DFT results

At the r²SCAN level, Pb substituting for Sb in Cu5Sb in C2/m (1 in 6) shows a substitution energy of 0.6 eV.
According to PBEsol, Sn substituting for Al in SrScPd2Al in I-4m2 (1 in 5) has a substitution energy of -0.2 eV.